Calculated properties

| Formula | Symmetry | Case | Functional | Result |
|---|---|---|---|---|
| scandium zirconium antimonide (Sc5ZrSb6) | C2/m | (010) face, 18.4 Å thick film | DFT-LDA | density of states within about 0.2 eV of the Fermi level 0.359 states/eV per atom |
| Ag2In2SSe3 | C2 | - | HSE06 hybrid DFT | shear modulus (Hill average) 15.71 GPa; Young's modulus (Hill average) 42.62 GPa; Poisson's ratio (Hill average) 0.356; longitudinal speed of sound in a polycrystal 3.601 km/s; transverse speed of sound in a polycrystal 1.702 km/s; elastic Debye temperature 189.3 K |